According to HSE06 ΔSCF on r²SCAN+rVV10 geometries, an O atom (bonded to C) of intact adsorbed CO on hydroxylated m-HfO2(001) at a bridging OH coverage of 7.6 nm⁻² (coverage 0.95 per nm²) (remark: its lab check passed, but had no case like this; less sure, as electrons probably drifted into a level that the hole pulls down) has a core-level O 1s binding energy (from the vacuum level of the adsorbate-free surface, calibrated to one measured line) of 540.77 eV and a core-level O 1s binding-energy shift (relative to the substrate's own line) of 5.45 eV.